Formula  Space group  Case  Theory  Mean nearest-neighbour (NN) spacing [angstrom]  Distance between the top and bottom atomic planes of the slab [angstrom]  Shortest interatomic distance [angstrom]
ordered In0.8Ga0.2As  No. 44  (100) surface plane, 8.6 Å thick  PBE  2.591  7.174  2.467